## trigonal HfNiAuAl (P-3m1)
DFT (PBEsol) results
formation energy from the elements: -0.61 eV per atom

## monoclinic NbMoS2Se2 (C2/m), nanosheet, 1-layer-thick film
MS1 results
remark: doubtful: it includes the strain energy of another functional's geometry
formation energy from the elements: -0.83 eV per atom

## CsO4Br (I41/amd)
r2SCAN+D3(BJ) results
formation energy from the elements: -0.52 eV per atom

## monoclinic Y3Ga2SnGe (Cm)
DFT (PBEsol) results
formation energy from the elements: -0.78 eV per atom